We ran a collision-limit estimate on ωB97M(2)//PBE0-D3(BJ) on the gas-phase reaction Rh(Me-amd)3 → Rh(Me-amd)2 + Me-amd (Me-amd: N,N'-dimethylacetamidinato) (remark: not checked against measurements) and found that its log10 of an upper bound on the high-pressure rate constant in s⁻¹ (300 °C) is -2.9 and its log10 of an upper bound on the high-pressure rate constant in s⁻¹ (400 °C) is 0.6.
When the gas-phase reaction Pd(PF3)3 → Pd(PF3)2 + PF3 is calculated with a collision-limit estimate on r2SCAN-D4//PBE0-D3(BJ) (remark: not checked against measurements), the log10 of an upper bound on the high-pressure rate constant in s⁻¹ (200 °C) is 6.7, the log10 of an upper bound on the high-pressure rate constant in s⁻¹ (300 °C) is 8.8 and the log10 of an upper bound on the high-pressure rate constant in s⁻¹ (400 °C) is 10.3.
We ran a collision-limit estimate on ωB97M(2)//PBE0-D3(BJ) on the gas-phase reaction TiCpF3 → TiCpF2 + F (remark: not checked against measurements) and found that its log10 of an upper bound on the high-pressure rate constant in s⁻¹ (200 °C) is -39.6, its log10 of an upper bound on the high-pressure rate constant in s⁻¹ (300 °C) is -29.6 and its log10 of an upper bound on the high-pressure rate constant in s⁻¹ (400 °C) is -22.7.
We ran a collision-limit estimate on CCSD(T)//PBE0-D3(BJ) on the gas-phase reaction Fe(CO)4(PF3) → Fe(CO)3(PF3) + CO (remark: not checked against measurements) and found that its log10 of an upper bound on the high-pressure rate constant in s⁻¹ (200 °C) is -0.6 and its log10 of an upper bound on the high-pressure rate constant in s⁻¹ (300 °C) is 2.9.
We ran a collision-limit estimate on CCSD(T)//PBE0-D3(BJ) on the gas-phase reaction Cu(acac)(PH3) → Cu(acac) + PH3 (acac: acetylacetonato) (remark: not checked against measurements) and found that its log10 of an upper bound on the high-pressure rate constant in s⁻¹ (200 °C) is 2.6, its log10 of an upper bound on the high-pressure rate constant in s⁻¹ (300 °C) is 5.1 and its log10 of an upper bound on the high-pressure rate constant in s⁻¹ (400 °C) is 6.9.
When the gas-phase reaction [Y(NMe2)3]2 → 2 Y(NMe2)3 is calculated with a collision-limit estimate on PBE0-D3(BJ) (remark: not checked against measurements), the log10 of an upper bound on the high-pressure rate constant in s⁻¹ (200 °C) is -7.8, the log10 of an upper bound on the high-pressure rate constant in s⁻¹ (300 °C) is -3.1 and the log10 of an upper bound on the high-pressure rate constant in s⁻¹ (400 °C) is 0.2.
When the gas-phase reaction GaMe2(CF3) → GaMe2 + CF3 is calculated with a collision-limit estimate on CCSD(T)//PBE0-D3(BJ) (remark: not checked against measurements), the log10 of an upper bound on the high-pressure rate constant in s⁻¹ (200 °C) is -17.3, the log10 of an upper bound on the high-pressure rate constant in s⁻¹ (300 °C) is -11.0 and the log10 of an upper bound on the high-pressure rate constant in s⁻¹ (400 °C) is -6.7.
When the gas-phase reaction AlMeCl2(PH3) → AlMeCl2 + PH3 is calculated with a collision-limit estimate on PBE0-D3(BJ) (remark: not checked against measurements), the log10 of an upper bound on the high-pressure rate constant in s⁻¹ (200 °C) is 10.0, the log10 of an upper bound on the high-pressure rate constant in s⁻¹ (300 °C) is 11.3 and the log10 of an upper bound on the high-pressure rate constant in s⁻¹ (400 °C) is 12.2.